Computed values

AgGaSiO₄ (#161) was studied in DFT-r2SCAN, where its bulk modulus B0 equals 53 GPa.
CaHo2Zn3 (P4/mmm) was studied in DFT-r2SCAN, where its bulk modulus B0 equals 55 GPa.
Within r²SCAN+rVV10, IrP₃O₉ (#2) is found to have a bulk modulus B0 of 28 GPa.
Within DFT-r2SCAN, SrAu₃Ga₄ (#123) is found to have a bulk modulus B0 of 79 GPa.
Li₃Cd₂In₃ (#160) was studied in r²SCAN+rVV10, where its bulk modulus B0 equals 43 GPa.
Within DFT-r2SCAN, CuMg₃O₄ (#221) is found to have a bulk modulus B0 of 175 GPa.
Within r²SCAN+rVV10, AgIn₂PSe₂ (#119) is found to have a bulk modulus B0 of 59 GPa.
Sr₆ScGa(BO₃)₆ (#148) was studied in DFT-r2SCAN, where its bulk modulus B0 equals 97 GPa.